First-principles data

γ′-Ni3Ti was studied in PET-OMat-S (machine-learned potential), where its compression modulus equals 194 GPa.
trigonal Bi2KLaLi2 (No. 164) was studied in PET-OMAD-S (machine-learned potential), where its compression modulus equals 19 GPa.
Within PBEsol, trigonal AlBiHRb (No. 156) is found to have a compression modulus of 24 GPa.
Within PBEsol, Ta2P (I4/mcm) is found to have a compression modulus of 237 GPa.